DFT results

Task: estimate the HSE06 result for tetragonal KLi₄Rb₃Te₄ [I4mm] (remark: doubtful).
Answer: harmonic average of the effective mass of holes over crystal directions 0.792 mₑ

Q: What does OFR2 give for 3R delafossite YCuO$_2$ (+3% biaxial strain in the (0001) plane)?
A: The harmonic average of the effective mass of holes over crystal directions is 1.657 mₑ.